Calculated properties

crystal & system & functional & remark & result \\
\hline
a-InGaZnO (In:Ga:Zn = 3:2:1) & O atom (neighbours Ga at 1.91 Å (which has 4 O), In at 2.05 Å (5 O), In at 2.14 Å (5 O); 2.52 Å from the defect) at an O vacancy holding one H (charge -1; as H on metal; the missing O was bonded to 2 In, 1 Ga and 1 Zn; nearest metals Ga at 1.9 Å, Zn at 2.1 Å, In at 2.2 Å, In at 2.4 Å and In at 3.6 Å) & LAK on r2SCAN geometries & such values missed their lab check; a learned potential made the glass; it may ionize in a larger cell; metals trap two of the electrons, and in HSE06 such forms are almost never as stable as charge +1 & ¹⁷O QCC (C_Q) 3.21 MHz; EFG tensor asymmetry 0.42 \\
non-crystalline In-Ga oxide of metal composition In:Ga = 1:5 & O atom (bonded to 1 In and 2 Ga; 2.90 Å from the defect) at an O vacancy (charge 0; the missing O was bonded to 1 In and 2 Ga; nearest metals Ga at 1.5 Å, In at 1.8 Å, Ga at 2.3 Å, Ga at 3.2 Å and Ga at 3.4 Å) & LAK on r2SCAN geometries & such values missed their lab check; a learned potential made the glass & ¹⁷O QCC (C_Q) 4.73 MHz \\
a-InGaZnO (In:Ga:Zn = 1:4:1) & O atom (bonded to 3 Ga; 3.48 Å from the defect) at interstitial H (charge -1; as H on metal; nearest metals Ga at 1.6 Å, Zn at 1.8 Å, Ga at 2.8 Å, Ga at 2.9 Å and Ga at 3.0 Å) & r2SCAN & such values missed their lab check; a learned potential made the glass; usually not the lowest form at this charge & ¹⁷O QCC (C_Q) 6.18 MHz; EFG tensor asymmetry 0.38 \\
a-InGaZnO (In:Ga:Zn = 2:1:3) & O atom (bonded to 2 In, 1 Ga and 1 Zn; 3.93 Å from the defect) at interstitial H (charge +1; as a hydroxyl; nearest metals Zn at 2.4 Å, Zn at 2.4 Å, In at 2.5 Å, In at 2.6 Å and In at 2.7 Å) & HSE06 on r2SCAN geometries & such values missed their lab check; a learned potential made the glass & ¹⁷O QCC (C_Q) -2.49 MHz \\
amorphous In-Ga-Zn oxide (In:Ga:Zn = 10:1:1) & O atom (bonded to 3 Ga and 1 Zn; to 2 Ga and 1 Zn without the defect; 2.70 Å from the defect) at interstitial H (charge -1; as a hydroxyl; nearest metals Zn at 2.5 Å, In at 2.6 Å, In at 2.8 Å, In at 2.9 Å and In at 3.3 Å) & HSE06 on r2SCAN geometries & such values missed their lab check; a learned potential made the glass; it may ionize in a larger cell; metals trap two of the electrons, and in HSE06 such forms are almost never as stable as charge +1 & ¹⁷O QCC (C_Q) -3.85 MHz \\
non-crystalline Ga-Zn oxide of metal composition Ga:Zn = 1:5 & O atom (bonded to 2 Ga and 1 Zn; 3.04 Å from the defect) at interstitial H (charge -1; as a hydroxyl; nearest metals Ga at 2.4 Å, Zn at 2.4 Å, Zn at 2.8 Å, Zn at 3.0 Å and Zn at 3.1 Å) & HSE06 on r2SCAN geometries & such values missed their lab check; a learned potential made the glass; metals trap two of the electrons, and in HSE06 such forms are almost never as stable as charge +1; includes a lasting rearrangement of the glass & ¹⁷O QCC (C_Q) 4.62 MHz \\
non-crystalline In-Ga oxide of metal composition In:Ga = 2:1 & O atom (bonded to 3 In and 1 Ga at 1.89 to 2.65 Å), quenched structure 8, no defects & r2SCAN & such values missed their lab check; a learned potential made the glass & ¹⁷O QCC (C_Q) 4.65 MHz; EFG tensor asymmetry 0.26 \\
a-InGaZnO (In:Ga:Zn = 5:1:3) & O atom (bonded to 3 In and 1 Ga; 3.12 Å from the defect) at an O vacancy with one H 2.5 Å away (charge -1; as H on metal; the missing O was bonded to 3 In and 1 Zn; the metals nearest to the vacant site are In at 1.6 Å, In at 1.8 Å, Zn at 2.7 Å, In at 2.7 Å and In at 3.3 Å) & r2SCAN & such values missed their lab check; a learned potential made the glass; metals trap two of the electrons, and in HSE06 such forms are almost never as stable as charge +1 & ¹⁷O QCC (C_Q) -1.77 MHz; EFG tensor asymmetry 0.45 \\
non-crystalline Ga-Zn oxide of metal composition Ga:Zn = 1:1 & O atom (bonded to 2 Ga and 1 Zn; to 2 Ga and 2 Zn without the defect; 3.04 Å from the defect) at an O vacancy (charge +2; the missing O was bonded to 2 Ga and 1 Zn; nearest metals Zn at 2.5 Å, Ga at 2.9 Å, Ga at 2.9 Å, Zn at 2.9 Å and Ga at 3.1 Å) & LAK on r2SCAN geometries & such values missed their lab check; a learned potential made the glass; includes a lasting rearrangement of the glass & ¹⁷O QCC (C_Q) 5.04 MHz \\
a-InGaZnO (In:Ga:Zn = 1:3:2) & O atom (bonded to 1 In, 2 Ga and 1 Zn; 3.58 Å from the defect) at interstitial H (charge +1; as a hydroxyl; nearest metals Zn at 2.3 Å, Ga at 2.3 Å, Zn at 2.8 Å, Ga at 2.9 Å and Ga at 3.0 Å) & r2SCAN & such values missed their lab check; a learned potential made the glass; includes a lasting rearrangement of the glass & ¹⁷O QCC (C_Q) -1.50 MHz; EFG tensor asymmetry 0.38 \\
a-InGaZnO (In:Ga:Zn = 1:2:1) & O atom (bonded to 1 In and 2 Ga at 1.83 to 2.19 Å), quenched structure 6, no defects & r2SCAN & such values missed their lab check; a learned potential made the glass & ¹⁷O QCC (C_Q) 5.80 MHz; EFG tensor asymmetry 0.20 \\
a-InGaZnO (In:Ga:Zn = 3:1:1) & O atom (bonded to 3 In and 1 Zn; 2.81 Å from the defect) at an O vacancy (charge 0; the missing O was bonded to 2 In, 1 Ga and 1 Zn; nearest metals Ga at 1.4 Å, In at 2.0 Å, In at 2.2 Å, Zn at 2.6 Å and Ga at 3.2 Å) & HSE06 on r2SCAN geometries & such values missed their lab check; a learned potential made the glass; it may ionize in a larger cell & ¹⁷O QCC (C_Q) -2.36 MHz \\
amorphous-phase Ga₂O₃ & O atom (bonded to 3 Ga; 3.30 Å from the defect) (the higher in coupling of 2 such) at interstitial H (charge -1; as H on metal; nearest metals Ga at 1.6 Å, Ga at 2.8 Å, Ga at 2.9 Å, Ga at 3.0 Å and Ga at 3.2 Å) & LAK on r2SCAN geometries & such values missed their lab check; a learned potential made the glass; usually not the lowest form at this charge & ¹⁷O QCC (C_Q) 5.63 MHz \\
amorphous In-Zn oxide (In:Zn = 1:2) & O atom (bonded to 2 In and 2 Zn; 3.83 Å from the defect) at interstitial H (charge -1; as a hydroxyl; nearest metals Zn at 2.7 Å, In at 2.7 Å, Zn at 2.8 Å, Zn at 3.1 Å and Zn at 3.1 Å) & LAK on r2SCAN geometries & such values missed their lab check; a learned potential made the glass; it may ionize in a larger cell; metals trap two of the electrons, and in HSE06 such forms are almost never as stable as charge +1; includes a lasting rearrangement of the glass & ¹⁷O QCC (C_Q) 2.77 MHz \\
non-crystalline In-Zn oxide of metal composition In:Zn = 2:1 & O atom (bonded to 2 In and 2 Zn; 3.03 Å from the defect) at interstitial H (charge +1; as a hydroxyl; nearest metals Zn at 2.4 Å, Zn at 2.6 Å, In at 2.7 Å, In at 2.9 Å and In at 2.9 Å) & r2SCAN & such values missed their lab check; a learned potential made the glass; the sign means little, as η is near 1 & ¹⁷O QCC (C_Q) -2.01 MHz; EFG tensor asymmetry 0.94 \\
non-crystalline Ga-Zn oxide of metal composition Ga:Zn = 2:1 & O atom (bonded to 3 Ga; 2.57 Å from the defect) at an O vacancy with one H 3.6 Å away (charge -1; as H on metal; the missing O was bonded to 2 Ga and 1 Zn; the metals nearest to the vacant site are Ga at 1.5 Å, Ga at 1.6 Å, Zn at 2.1 Å, Ga at 3.2 Å and Ga at 3.2 Å) & r2SCAN & such values missed their lab check; a learned potential made the glass; metals trap two of the electrons; includes a lasting rearrangement of the glass & ¹⁷O QCC (C_Q) 5.13 MHz; EFG tensor asymmetry 0.24 \\
non-crystalline In-Zn oxide of metal composition In:Zn = 1:1 & O atom (bonded to 3 In and 1 Zn; 2.86 Å from the defect) at interstitial H (charge +1; as a hydroxyl; nearest metals Zn at 2.3 Å, Zn at 2.3 Å, Zn at 2.6 Å, Zn at 2.9 Å and In at 3.0 Å) & LAK on r2SCAN geometries & such values missed their lab check; a learned potential made the glass & ¹⁷O QCC (C_Q) 2.27 MHz \\
InGaZnO₄ quenched into the amorphous state at 3 K ps⁻¹ & O atom (neighbours Ga at 1.83 Å (which has 4 O), Ga at 1.84 Å (4 O), In at 2.33 Å (4 O); 3.62 Å from the defect) at an O vacancy (charge 0; the missing O was bonded to 1 In, 1 Ga and 1 Zn; nearest metals Zn at 1.5 Å, In at 1.6 Å, Ga at 2.6 Å, Ga at 3.3 Å and In at 3.7 Å) & LAK on r2SCAN geometries & such values missed their lab check; a learned potential made the glass & ¹⁷O QCC (C_Q) 5.07 MHz; EFG tensor asymmetry 0.62 \\
non-crystalline In-Zn oxide of metal composition In:Zn = 1:3 & O atom (bonded to 1 In and 3 Zn; 3.86 Å from the defect) at interstitial H (charge +1; as a hydroxyl; nearest metals Zn at 2.4 Å, Zn at 2.5 Å, In at 2.6 Å, In at 2.7 Å and In at 2.7 Å) & HSE06 on r2SCAN geometries & such values missed their lab check; a learned potential made the glass & ¹⁷O QCC (C_Q) 2.17 MHz \\
non-crystalline In-Zn oxide of metal composition In:Zn = 5:1 & O atom (bonded to 2 In and 1 Zn at 1.95 to 2.15 Å), quenched structure 7, no defects & r2SCAN & such values missed their lab check; a learned potential made the glass & ¹⁷O QCC (C_Q) -3.31 MHz; EFG tensor asymmetry 0.62 \\
non-crystalline In-Ga oxide of metal composition In:Ga = 3:1 & O atom (bonded to 3 In and 1 Ga; 3.62 Å from the defect) at interstitial H (charge -1; as H on metal; nearest metals In at 1.7 Å, In at 2.1 Å, In at 2.9 Å, Ga at 3.0 Å and In at 3.6 Å) & r2SCAN & such values missed their lab check; a learned potential made the glass; usually not the lowest form at this charge; includes a lasting rearrangement of the glass & ¹⁷O QCC (C_Q) 2.72 MHz; EFG tensor asymmetry 0.64 \\
a-InGaZnO (In:Ga:Zn = 1:3:6) & O atom (bonded to 2 In and 2 Zn; 2.85 Å from the defect) at an O vacancy (charge +2; the missing O was bonded to 1 In and 3 Zn; nearest metals Zn at 2.2 Å, Zn at 2.2 Å, Zn at 2.3 Å, In at 2.4 Å and Zn at 3.0 Å) & HSE06 on r2SCAN geometries & such values missed their lab check; a learned potential made the glass; includes a lasting rearrangement of the glass & ¹⁷O QCC (C_Q) -2.40 MHz \\
a-InGaZnO (In:Ga:Zn = 3:1:2) & O atom (bonded to 2 In and 2 Zn; 3.69 Å from the defect) at an O vacancy (charge +2; the missing O was bonded to 1 In, 2 Ga and 1 Zn; nearest metals Zn at 2.2 Å, Ga at 2.3 Å, Ga at 2.4 Å, In at 2.5 Å and Zn at 3.4 Å) & HSE06 on r2SCAN geometries & such values missed their lab check; a learned potential made the glass & ¹⁷O QCC (C_Q) -3.12 MHz \\
amorphous In-Ga-Zn oxide (In:Ga:Zn = 4:1:1) & O atom (neighbours In at 2.02 Å (which has 5 O), In at 2.13 Å (5 O), In at 2.15 Å (5 O); 3.08 Å from the defect) at interstitial H (charge -1; as H on metal; nearest metals Zn at 1.8 Å, In at 1.8 Å, Zn at 3.2 Å, Ga at 3.4 Å and Ga at 3.7 Å) & HSE06 on r2SCAN geometries & such values missed their lab check; a learned potential made the glass; usually not the lowest form at this charge; includes a lasting rearrangement of the glass & ¹⁷O QCC (C_Q) 5.96 MHz; EFG tensor asymmetry 0.29 \\